Simulation summary

PW6B95-D3(BJ)//ωB97X-D3(BJ) predicts that the reactant complex of the gas-phase insertion NbH3Cp2 + SiF2 → NbH2(SiHF2)Cp2 (singlet) (remark: not checked against measurements) has an enthalpy at 298 K relative to the separated reactants of -64.0 kJ/mol.

rev-vdW-DF2 gives SiF$_{2}$N(CH$_{3}$)$_{2}$* → N(CH$_{3}$)$_{2}$* + SiF$_{2}$* on the Si-terminated HfSi(210) surface (b < c < a) a N-Si distance in the transition state (breaking bond) of 3.35 Å, a magnitude of the transition state's imaginary frequency (rigid slab) of 26 cm-1, a net Bader charge on the adsorbate in the transition state of -0.92 e and a zero-point correction to the forward barrier of -0.06 eV.

r²SCAN molecular dynamics predicts that one impact of a neutral 50 eV Kr atom on fluorinated ($\bar{1}$11)-oriented surface of monoclinic-phase HfO$_{2}$ with fluorine at 18.3 atoms per square nanometre (projectile launched perpendicular to the surface, aimed to miss fluorine at height 1.0 Å by 1.14 Å and hafnium at depth 0.5 Å by 1.30 Å, 0 K substrate, negative depths lie above the highest host atom) (remark: one trajectory, not a mean) has a kinetic energy of the slab (at 39.3 fs) of 12.37 eV, a kinetic energy of the slab (at 44.7 fs) of 17.79 eV, a kinetic energy of the slab (at 97.2 fs) of 19.09 eV, a kinetic energy of the slab (at 160.2 fs) of 13.11 eV, a kinetic energy of the slab (at 232.2 fs) of 17.63 eV and a kinetic energy of the slab (at 274.2 fs) of 14.66 eV.

LDA predicts that erbium-doped ZrO$_{2}$, antipolar orthorhombic phase (Pbca), 6.25% of cation sites doped, 1.56% of oxygen sites vacant as compensation (epitaxially strained to the (001) plane of the polar phase at -2% biaxial strain, in its own lowest-energy orientation, single Zr$_{30}$Er$_{2}$O$_{63}$ SQS) (remark: not checked against measurements) has an energy relative to the polar Pca21 film of -40.0 meV per formula unit.

RPBE-D3//r²SCAN+rVV10 predicts that EtOH adsorbed on β-Si3N4(0001) with 6.0 Cl and 6.0 NH per nm² (adsorbed as the whole molecule, 0.67 per square nanometre) (remark: not checked against measurements; at best metastable, as a reacted form is lower in r2SCAN+rVV10) has an adsorption energy (negative if bound) of -0.25 eV.

r²SCAN+rVV10 predicts that SiO$_{2}$(0001) (α-quartz, 9.7 F per nm²) after adsorbing 4.2 HF per nm² (1.44 nm² supercell) (remark: a rebuilt layer, which a real surface needn't reach; from a provisional projection) has a mean ICOHP of the intact back bonds to O before the modification (surface Si bonded to 1 F of the added atoms) of -9.14 eV and a mean ICOHP of the intact back bonds to O after the modification (surface Si bonded to 1 F of the added atoms) of -9.27 eV.

PBEsol predicts that Mo$_{3}$Al intermetallic [#223] (Cr$_{3}$Si-type phase, stretched in the [110] direction under uniaxial stress conditions) (remark: the same calculation in r2SCAN missed its lab check) has an ideal tensile strength (first peak of the true stress) of 31.5 GPa.

r²SCAN with half a core hole predicts that an O atom (neighbours Zn at 1.99 Å (which has 5 O), Zn at 2.00 Å (4 O), Zn at 2.01 Å (4 O), Zn at 2.03 Å (4 O)) in amorphous In-Zn oxide (In:Zn = 1:5) (defect-free, quenched sample 3, 1 eV broadening, energy scale calibrated to ZnO's measured peak) (remark: such values missed their lab check; a learned potential made the glass) has an onset of the O K-edge absorption (where the cross-section reaches 0.25 Mb) of 531.89 eV, a centroid of the O K-edge absorption (over 528 to 548 eV) of 538.59 eV, a peak energy of the O K-edge absorption (1st of 2 peaks) of 536.7 eV and a peak energy of the O K-edge absorption (2nd of 2 peaks) of 544.5 eV.

r²SCAN predicts that the 12 O atoms (those within 4 Å of the defect) at an O vacancy (charge +2; the missing O was bonded to 3 Ga; nearest metals Ga at 1.7 Å, Ga at 2.4 Å, Ga at 2.7 Å, Ga at 2.9 Å and Ga at 3.2 Å) in amorphous Ga-Zn oxide (Ga:Zn = 5:1) (remark: not checked against measurements; a learned potential made the glass; without the cell's charged background, about 0.2 eV higher per unit of positive charge) has a mean initial-state O 1s binding-energy shift (relative to the same atoms without the defect) of 0.32 eV.

rev-vdW-DF2 gives the reaction (Cp)* → cyclo[CCHCHCHCH]* + H* on Ir(111) precovered with 3.9 N per nm² (1.03 nm² cell) (remark: not checked against measurements) a reaction energy (each species adsorbed separately) of 0.64 eV.

HSE06 ΔSCF on r²SCAN geometries predicts that an O atom (neighbours In at 2.07 Å (which has 5 O), In at 2.19 Å (5 O), In at 2.29 Å (5 O), In at 2.43 Å (6 O); 3.05 Å from the defect) at an O vacancy with one H 3.1 Å away (charge -1; as H on metal; the missing O was bonded to 4 In; the metals nearest to the vacant site are In at 1.7 Å, In at 1.9 Å, In at 2.2 Å, In at 3.1 Å and In at 3.7 Å) in amorphous In-Ga-Zn oxide (In:Ga:Zn = 10:1:1) (remark: not checked against measurements; a learned potential made the glass; it may ionize in a larger cell; metals trap two of the electrons, and in HSE06 such forms are almost never as stable as charge +1; without the cell's charged background, about 0.2 eV higher per unit of positive charge) has a core-level O 1s binding-energy shift (relative to its element's mean in the defect-free film) of 0.13 eV.

HSE06 predicts that P$_{\mathrm{In}}$ in zinc-blende InP [#216] (spin-polarized, total moment 0 μB at charge state +2 and 1 μB at charge state +1) (remark: such values missed their lab check) has a relaxation energy (charge +2, from the geometry of charge +1) of 0.53 eV, a Huang Rhys factor (charge +2, from the geometry of charge +1) of 25, an effective phonon energy (charge +2, along the +2/+1 configuration coordinate) of 21 meV, a relaxation energy (charge +1, from the geometry of charge +2) of 0.27 eV, a Huang Rhys factor (charge +1, from the geometry of charge +2) of 19 and an effective phonon energy (charge +1, along the +2/+1 configuration coordinate) of 13 meV.

r²SCAN gives an O atom (bonded to 2 In and 2 Zn; 3.40 Å from the defect) at an O vacancy holding one H (charge +1; as H on metal; the missing O was bonded to 2 In and 2 Zn; nearest metals Zn at 1.9 Å, Zn at 2.0 Å, In at 2.2 Å, In at 2.4 Å and Ga at 3.3 Å) in amorphous mixed oxide of indium, gallium and zinc in the atomic proportions 5:1:3 (remark: such values missed their lab check; a learned potential made the glass) a quadrupole coupling C_Q of ¹⁷O of 4.26 MHz and a field-gradient asymmetry η of 0.70.

HSE06 on r²SCAN+rVV10 geometries gives Ge-doped rocksalt Zn$_{0.67}$Mg$_{0.33}$O with Ge on 4.17% of cation sites and charge-compensating cation vacancies on 4.17% (zero stress, one Zn$_{28}$Mg$_{16}$Ge$_{2}$O$_{48}$ special quasirandom structure (SQS)) (remark: the same calculation in r2SCAN+rVV10 missed its lab check) an energy relative to the wurtzite phase of 53.2 meV per formula unit.

optB88-vdW//rev-vdW-DF2 predicts that SiH$_{2}$I$_{2}$* → SiH$_{2}$I* + I* on the Si-terminated MnP-type RhSi(011) surface (b < a < c setting) with 12.6 Si nm⁻² preadsorbed (supercell area of 1.58 nm²) (remark: the same calculation in rev-vdW-DF2 missed its lab check on clean surfaces' barriers; the search may have missed a lower arrangement of the layer; it binds differently on the clean surface) has an energy of the transition state less that on the clean surface, both relative to the gas of -0.11 eV.

r²SCAN+rVV10//rev-vdW-DF2 predicts that SiBr$_{2}$CH$_{3}$ on a tetragonal MoSi$_{2}$(110) surface terminated by both Mo and Si atoms (remark: the same calculation in rev-vdW-DF2 missed its lab check) has a formation energy (against CH4(g), SiH4(g), HBr(g) and H2(g)) of -3.32 eV.

DD-PBE0 on HSE06 geometries predicts that Pt on Si's site in 3C-SiC [F-43m] (3C polytype, charge +1, spin 1/2, about C1 symmetry, nucleus: C with 3 Si at 1.86 to 1.91 Å and 1 Pt at 2.02 Å, 2.02 Å from the atom with the most spin) has an isotropic ¹³C hyperfine coupling a of 11.5 MHz, an axial ¹³C hyperfine coupling b (A∥ = a + 2b) of 12.0 MHz and a net spin on the atom (in its Voronoi cell) of 0.118 electrons.

LDA predicts that wurtzite GaN co-doped with Mg (16.7% of cation sites) and Hf (16.7% of cation sites) ((0001) film, -2% biaxial strain, Ga$_{32}$Mg$_{8}$Hf$_{8}$N$_{48}$ SQS cell, homogeneous polarization switching via the h-BN-like structure) (remark: not checked against measurements) has a switching barrier of 459.6 meV per formula unit, an energy of the reversed state relative to the start, with the dopants left in place of -1.5 meV per formula unit and a spontaneous polarization (half the charge switched along c) of 132.8 μC/cm².

r²SCAN gives the 96 O atoms in gallium zinc oxide (amorphous, 2 Ga per 1 Zn) (pristine, quenched model 7) (remark: not checked against measurements; a learned potential made the glass) a standard deviation over atoms of the initial-state O 1s shift of 0.48 eV, a lowest initial-state O 1s binding-energy shift (relative to their mean) of -1.38 eV and a highest initial-state O 1s binding-energy shift (relative to their mean) of 1.20 eV.

PBEsol ΔSCF on r²SCAN+rVV10 geometries predicts that a C atom (bonded to 3 H and C; one of 3 alike) of intact adsorbed SiH3(NiPr2) on bare C54-TiSi2(001) (coverage 0.64 per nm²) (remark: not checked against measurements; the thin slab distorts; the surface is metastable, as it has a lower form; a bond of the surface opens; the hole is probably overscreened in this small cell; a charge-transfer final state, so the main line may lie higher) has a core-level C 1s binding-energy shift (relative to C bonded to 3 H and C in gaseous SiH3(NiPr2), after adding the adsorbate-free surface's work function) of -1.48 eV.

ωB97M-V/SMD//B3LYP-D4 predicts that the second intermediate in the aqueous cleavage of the Si-H bond of SiH(OH)2-H by OH⁻ (3 further explicit waters, etchant at 1 mol/L, associative path; at this point: with the bond broken and a new group on the center) has an intrinsic atomic orbital charge on the central Si of 1.66 e and an intrinsic atomic orbital charge on the leaving H of -0.53 e.

r²SCAN+rVV10 + transition-state theory with a kT/h prefactor predicts that a normal Si–Si bond in the vicinity of the Si(001)-SiO$_{2}$ interface (model no. 2) (1.9 Å into the Si from interface 1, total charge 0, reaction: Si-Si + HCl → Si-Cl + H-Si) (remark: one path at one site in one model; not checked against measurements) has a log10 of the zero-point-corrected forward rate per second (at 125 °C) of 3.8, a log10 of the zero-point-corrected forward rate per second (at 400 °C) of 7.7, a log10 of the zero-point-corrected reverse rate per second (at 125 °C) of -2.8 and a log10 of the zero-point-corrected reverse rate per second (at 400 °C) of 3.8.

r²SCAN+rVV10 predicts that a Cl atom (bonded to Si) of intact adsorbed SiMeCl3 on adsorbate-free Mo (110) facet (adsorbed at an areal density of 0.89/nm²) (remark: at best metastable, as a reacted form is lower) has a bond length Cl-Si of 2.03 Å and a height above the adsorbate-free surface's top heavy atom of 5.6 Å.

r²SCAN on r²SCAN+rVV10 geometries gives a surface Ru atom (bonded to H, O and 9 Ru; 1.1 Å below the adsorbate-free surface's top heavy atom; one of 2 alike) beside reacted SiH3(NEt2) (split into C4H11NSi (on O and Ru) and 2 × H (on Ru)) on Ru(0001), with a quarter layer of O in hcp hollows (2×2) (coverage 0.99 per nm²) (remark: other products may be lower) a Bader charge of Ru (ground state) of 0.31 e and a Bader charge of Ru (with the core hole, counting its charge) of -0.01 e.

r²SCAN-D4/SMD//B3LYP-D4 with no outer waters gives the reaction [Co(H$_{2}$O)$_{6}$]²⁺ + C$_{7}$H$_{3}$NO$_{4}$²⁻ ⇌ [Co(C$_{7}$H$_{3}$NO$_{4}$)(H$_{2}$O)$_{3}$] + 3 H$_{2}$O in aqueous solution (ligand, in any protonation state: dipicolinate) (remark: the same calculation in ωB97M-V/SMD missed its lab check; the method's mean absolute error on like measurements is 10.1 log units) a log10 of the binding constant at 25 °C of 20.6.

RPBE on r²SCAN geometries gives amorphous Ru$_{46}$W$_{28}$N$_{26}$ with one Ru atom replaced by Ta (averaged over sites) (remark: not checked against measurements; a learned potential made the glass; only 2 sites gave a value; sites were chosen for an easy hop of the host's atom) a barrier to hop into a neighbouring Ru vacancy of 0.80 eV.

LAK on r²SCAN geometries gives a Ga atom (neighbours O at 1.84, 1.85 and 1.87 Å; H at 1.58 Å; nearest metal Ga at 2.90 Å; 1.58 Å from the defect) at an O vacancy with one H 3.0 Å away (charge -1; as H on metal; the missing O was bonded to 3 Ga; the metals nearest to the vacant site are Ga at 1.4 Å, Ga at 1.7 Å, Ga at 2.2 Å, Ga at 3.5 Å and Ga at 3.5 Å) in indium gallium oxide (amorphous, 1 In per 5 Ga) (remark: such values missed their lab check; a learned potential made the glass; metals trap two of the electrons, and in HSE06 such forms are almost never as stable as charge +1; includes a lasting rearrangement of the glass) a quadrupole coupling C_Q of ⁷¹Ga of 7.8 MHz and a field-gradient asymmetry η of 0.80.

HSE06 ΔSCF on r²SCAN+rVV10 geometries gives an F atom (bonded to Zr of the surface) of the adsorbed product of the step WF5* → WF4* + F* (earlier: WF6 dissociates at its bond to F) on clean m-ZrO$_{2}$($\bar{1}$11) (adsorbed at an areal density of 0.75/nm²) (remark: not checked against measurements; the product may have lower forms) a core-level F 1s binding-energy shift (relative to F bonded to W in gaseous WF6) of -4.80 eV.

PBEsol on HSE06 geometries gives Ag$_{\mathrm{Al}}$ in wurtzite AlN (charge 0, spin 1, about C1 symmetry, nucleus: Al with 4 N at 1.87 to 1.89 Å, 1.87 Å from the atom with the most spin, the lower in axial coupling's size of 2 such) a quadrupole coupling eQVzz/h of ²⁷Al of -2.72 MHz and a net spin on the atom (in its Voronoi cell) of 0.002 electrons.

RPBE//r²SCAN+rVV10 gives the reaction Sb(CH3)3(g) → Sb(CH3)2* + CH3* (dissociative adsorption; Sb(CH3)2 goes to the As atom and CH3 to the In atom) at two bonded surface atoms (bare In and bare As) on clean InAs(110) (1.57 nm² cell) (remark: r2SCAN+rVV10 missed its lab check on barriers; a higher saddle may lie on the way) an activation barrier (from the adsorbed state) of 1.88 eV, a transition-state energy (relative to the separated reactants) of 1.75 eV and a reverse barrier of 1.72 eV.

r²SCAN+rVV10 with PBEsol's Born charges and ε∞ predicts that Zn-substituted perovskite BaTiO$_{3}$ (1 Zn on Ba sites per 8 formula units) (fully relaxed, space group P4mm, pseudocubic a ≤ b ≤ c, single-domain response at constant strain, 0 K) (remark: this method missed its lab check; the cell is polar, so this may be a frozen ferroelectric's response) has a mean static permittivity of 128, a static permittivity along a of 183, a static permittivity along b of 183 and a static permittivity along c of 17.7.

LAK on r²SCAN geometries gives an O atom (bonded to 1 In and 2 Ga; 3.39 Å from the defect) at an O vacancy (charge +2; the missing O was bonded to 2 Ga and 1 Zn; nearest metals Zn at 2.6 Å, Ga at 2.9 Å, Ga at 3.0 Å, Zn at 3.1 Å and Zn at 3.2 Å) in amorphous In-Ga-Zn oxide (In:Ga:Zn = 1:1:2) (remark: such values missed their lab check; a learned potential made the glass; includes a lasting rearrangement of the glass) a quadrupole coupling C_Q of ¹⁷O of 6.34 MHz.